Task: estimate the optB88-vdW result for Sn$_{2}$Al$_{3}$CuY$_{3}$ (P$\bar{6}$2m, #189).
Answer: cell volume per atom 22.0 A^3/atom

Q: What does hybrid DFT (HSE06) give for Al$_{8}$HgCu$_{3}$ (Pm$\bar{3}$m, #221)?
A: The Hill-averaged shear modulus G$_{H}$ is 37.25 GPa, the polycrystalline Young's modulus (Hill) is 98.46 GPa, the Poisson's ratio (Hill) is 0.322, the longitudinal wave velocity of the polycrystalline aggregate is 5.343 km s⁻¹, the speed of sound (shear waves, polycrystal) is 2.740 km s⁻¹ and the elastic Debye temperature θ$_{D}$ is 355.8 K.